optPBE-vdW gives ordered MgHf0.5Zr0.5Ni2 (Cmmm) (remark: doubtful: it includes the strain energy of another functional's geometry) an energy of mixing ΔE_mix (reference states: MgZrNi2 and MgHfNi2, both in space group P4/mmm) of 0.705 meV per atom.